Calculated properties

1. Sc$_4$C$_2$SSe (space group P$\bar{6}$m2): HSE12 (remark: doubtful) calculated band gap 0.35 eV
2. BeCd$_4$Te$_5$ (space group I$\bar{4}$), at 2 gigapascals: B3LYP calculated band gap 2.33 eV
3. beta-ZrMo$_2$O$_8$, uniaxial strain ε = -2.25% along [001]: HSE06 calculated band gap 4.35 eV
4. Cd$_2$SnPbGe$_2$P$_2$As$_2$ (space group P1): r2SCAN+SOC calculated band gap 0.00 eV
5. Pb$_6$S$_2$TeSe$_3$ (space group Amm2): GW (G0W0 from r2SCAN) calculated band gap 0.79 eV
6. SrCdCu$_4$O$_6$ (space group Pmm2), ε$_{biax}$ = +2.4% in the (001) plane: r2SCAN calculated band gap 0.00 eV
7. Na2Ga2O2SSe (space group Pm), -1% biaxial strain in the (001) plane: HSE06 calculated band gap 3.52 eV
8. Ag$_2$Sc$_2$S$_3$Se (space group C2), ε$_{biax}$ = +1% in the (001) plane: PBEsol calculated band gap 1.58 eV
9. Ge3Si (space group P3m1), +2% biaxial strain in the (0001) plane: N12-SX calculated band gap 0.45 eV
10. In$_6$AsSb$_5$ (space group Pmm2): rev-vdW-DF2 calculated band gap 0.00 eV
11. CoNi$_2$Ga (space group P4/mmm), cell parameters taken from PtNi$_2$Ga: LDA calculated band gap 0.00 eV
12. CuBC$_4$N$_4$ (space group P$\bar{4}$3m), -4.5% strain along the [001] axis, no transverse cell relaxation: r2SCAN calculated band gap 3.50 eV
13. MgBe2Zn2Se5 (space group R3m), on the lattice of MgBe2Zn2S5: HSE06 calculated band gap 3.02 eV
14. Pb$_3$MgSe$_2$Te$_2$ (space group R3m), cell parameters taken from Pb$_3$CdSe$_2$Te$_2$: B3LYP calculated band gap 1.46 eV
15. Ti$_2$Ge (space group P6$_3$/mmc), cell parameters taken from Ti$_2$Sn: r2SCAN calculated band gap 0.00 eV
16. Y6AlGaCN (space group F-43m): PBEsol calculated band gap 0.00 eV